Simulation summary

ThRhGa [P-62m] by r²SCAN → vib. free energy (50 K) 20 meV atom⁻¹, vib. free energy (100 K) 14 meV atom⁻¹, vib. free energy (200 K) -12 meV atom⁻¹, vib. free energy (298 K) -49 meV atom⁻¹, vib. free energy (600 K) -210 meV atom⁻¹, vib. free energy (1000 K) -482 meV atom⁻¹
Ba5SrTe6 [C2/m] by r2SCAN + spin-orbit coupling → intrinsic Seebeck coefficient along the direction of highest electrical conductivity at 900 K -317 μV/K, intrinsic thermopower along the second most conductive direction at 900 K -297 μV/K, thermoelectric power of the undoped crystal along its least conducting principal axis at 900 K -280 μV/K
B12ClCs3H12 [R-3m], electron carriers by HSE06 + spin-orbit coupling → peak relaxation-time-normalized power factor at 300 K with S at least 100 μV K⁻¹ in absolute value 2.7 ×10¹⁰ W/(m K² s), peak relaxation-time-normalized power factor at 600 K with S at least 100 μV K⁻¹ in absolute value 12 ×10¹⁰ W/(m K² s), peak relaxation-time-normalized power factor at 900 K with S at least 100 μV K⁻¹ in absolute value 30 ×10¹⁰ W/(m K² s)
GeMgO4Zn [P4122] by r²SCAN → vib. free energy (50 K) 72 meV atom⁻¹, vib. free energy (100 K) 71 meV atom⁻¹, vib. free energy (200 K) 65 meV atom⁻¹, vib. free energy (298 K) 51 meV atom⁻¹, vib. free energy (600 K) -25 meV atom⁻¹, vib. free energy (1000 K) -181 meV atom⁻¹